## Pd4Zn3In2 (C2/m, No. 12)
r2SCAN results
stiffness matrix element C46: 3.7 GPa

## AgFeO4 (P-1, No. 2)
r2SCAN+U results
stiffness matrix element C11: 103 GPa
stiffness matrix element C12: 65.9 GPa
stiffness matrix element C13: 70.2 GPa
stiffness matrix element C22: 186 GPa
stiffness matrix element C23: 73.8 GPa
stiffness matrix element C33: 141 GPa

## Pd2Au (C2/c, No. 15)
r2SCAN results
stiffness matrix element C66: 16.8 GPa
stiffness matrix element C15: -3.9 GPa
stiffness matrix element C25: 1.7 GPa

## MgTi4SnC2 (P-6m2, No. 187)
r2SCAN results
stiffness matrix element C44: 57.9 GPa

## La2CrPdAs2O2 (P-4m2, No. 115)
r2SCAN results
stiffness matrix element C66: 26.0 GPa

## Sr2Ag4In3Al (P-4m2, No. 115)
r2SCAN results
stiffness matrix element C44: 4.1 GPa

## Ag4GaAl8 (Pm)
r2SCAN results
stiffness matrix element C44: 24.6 GPa
stiffness matrix element C55: 18.8 GPa
stiffness matrix element C15: 4.7 GPa
stiffness matrix element C25: 3.1 GPa

## CoPd2Pt (P4mm, No. 99)
r2SCAN results
stiffness matrix element C66: 29.3 GPa

## Mo15Se19 (R-3c, No. 167)
r2SCAN results
stiffness matrix element C44: 28.8 GPa
stiffness matrix element C14: 13.7 GPa

## Cu2GeSiTe4 (Fmm2)
r2SCAN+rVV10 results
stiffness matrix element C55: 18.7 GPa

## MgCoMn3O8 (Cm)
r2SCAN+U results
stiffness matrix element C46: 22.4 GPa

## Nb6Cr5Al (Immm, No. 71)
r2SCAN results
stiffness matrix element C66: 38.9 GPa

## As4Te3 (R-3m, No. 166)
r2SCAN+rVV10 results
stiffness matrix element C44: 23.7 GPa
stiffness matrix element C14: -12.9 GPa

## Ti2FeNiIr2Al2 (P-4m2, No. 115)
r2SCAN results
stiffness matrix element C66: 32.0 GPa

## Ni3Rh2B2 (C2/m)
r2SCAN results
stiffness matrix element C35: 3.6 GPa

## Rh2Al8Ge (C2/m, No. 12)
r2SCAN results
stiffness matrix element C46: -0.1 GPa